Simulation summary

crystal, symmetry, case, method, remark, result
Ge2SeTe, -, "sheet, +1.5% biaxial strain in its plane", N12-SX, doubtful: it relaxed to a cell whose proportions differ from the given one's by over 8%, electron affinity (EA) 3.2 eV
Ni₃Ag, No. 221, -, PET-OMat-S (machine-learned potential), -, bulk modulus K 166 GPa
VClBr₃, No. 31, at a pressure of 2 GPa, HSE06+D3(BJ), -, maximum atom-resolved spin moment 1.052 μB
BaAuNiF₆, No. 5, -, HSE, "doubtful: the cells may be in different spin or electronic states, so their differences needn't come from the stated change", total magnetic moment per atom 0.1 μB per atom
Ni₃Pd₂CuSn₂, No. 6, -, HSEsol, -, calculated band gap 0.0 eV
Ca₃HfRh₈, No. 156, -, MACE-MPA-0 (machine-learned potential), without LO-TO splitting, ω_max(Γ) 247 cm-1
InSbSe2, R3m, on the lattice of InSbS2, HSEsol, -, calculated band gap 0.0 eV
V₃CoGaTe₈, No. 160, -, GGA-PBEsol, doubtful: the cell's symmetry or starting geometry may have kept it from a lower structure, total magnetic moment per atom 0.4 μB per atom
PbP₂O₆F₂, No. 147, -, optPBE-vdW, -, average electron effective mass 1.22 m₀
scheelite SrWO₄, -, uniaxially strained by +3% along [110], PET-OMat-S (machine-learned potential), -, cell volume per atom 15 A^3/atom
ordered In₀.₅Ga₀.₅Bi, No. 25, -, HSE, doubtful: it includes the strain energy of another functional's geometry, ΔEf 0.1 eV atom⁻¹
ZrCoSi, No. 62, -, r²SCAN, -, cell volume per atom 15 A^3/atom
Co3Pd5, P4/mmm, +1.5% biaxial strain in the (001) plane, HSE, -, DOS within ~0.2 eV of EF 0.328 states/eV per atom; near-EF spin polarization -40.95 %; maximum atom-resolved spin moment 2.445 μB
WMn₂B₄, No. 71, "biaxial ε∥ = +1.5%, (010) plane", r²SCAN, -, total magnetic moment per atom 0.6 μB per atom
Lu₂SnSe, No. 166, -, r2SCAN+D3(BJ)-ATM, -, cell volume per atom 25 A^3/atom
Ta₇Cr, No. 139, keeping the V₇Cr lattice, r²SCAN, -, average nearest-neighbor distance ⟨dNN⟩ 2.545 Å; mean first-shell distance at the Ta site 2.686 Å
Fe₂CrCSn, No. 123, -, MACE-MPA-0 (machine-learned potential), -, ΔEf 0.0 eV atom⁻¹
ordered GaSb₀.₅P₀.₅, No. 26, -, GAM, -, θD from the mean sound velocity 318.6 K
Co4PdCu, P-6, -, r2SCAN+SOC, -, DOS within ~0.2 eV of EF 0.749 states/eV per atom; maximum atom-resolved spin moment 1.952 μB; maximum absolute m_orb over all atomic sites 0.077 μB
1T-ZrS2, P-3m1, -, DFT-LDA, -, cell volume per atom 21 A^3/atom
MnFe₃PdNi₅, No. 25, -, MACE-MPA-0 (machine-learned potential), -, ΔEf 0.0 eV atom⁻¹
CuPS₃, No. 2, -, GGA-PBEsol, -, ΔEf -0.1 eV atom⁻¹
HfZr₃CN₂, No. 44, -, GGA-PBEsol, -, DOS within ~0.2 eV of EF 0.595 states/eV per atom
In3Al3P2Sb3As, P1, -, r²SCAN, -, average electron effective mass 0.11 m₀
Y2C3N6, C2/m, -1.2% biaxial strain in the (001) plane, r²SCAN, -, calculated band gap 2.7 eV
ScGeIO6, P312, -, GGA-PBEsol, doubtful: two programs disagree under PBEsol, ΔEf -1.3 eV atom⁻¹
Cu₂ZnTiS₂Se₂, No. 40, -, optPBE-vdW, doubtful: it includes the strain energy of another functional's geometry, ΔE relative to the Fmm2 configuration 67.42 meV atom⁻¹
Fe₃Co₄Mn₃, No. 156, keeping the Fe₃Co₄Pd₃ lattice, r²SCAN, -, total magnetic moment per atom 2.7 μB per atom
C18H10Cl2Sb2, P21/c, -, DD-r2SCANH, -, calculated band gap 4.5 eV
C₆H₆AlIO₂, No. 2, -, vdW-DF2, doubtful: it includes the strain energy of another functional's geometry, ΔEf -0.6 eV atom⁻¹
NbCrIr₆, No. 123, -, PBEsol+DMFT, -, largest lasting magnetic moment of any d shell in the paramagnetic regime 1.480 μB; largest instantaneous d-shell magnetic moment 2.486 μB; quasiparticle mass renormalization 1.905
Ba4Zr3TiO12, P4/mmm, at 8 GPa, r²SCAN, -, cell volume per atom 14 A^3/atom